Within HSE06+D3(BJ), Hf2ZrSe3S3 (Cm, #8) (remark: doubtful: it includes the strain energy of another functional's geometry) is found to have a ΔE_mix vs. P-31m ZrHf2Se6 and P-31m ZrHf2S6 of 3.370 meV per atom.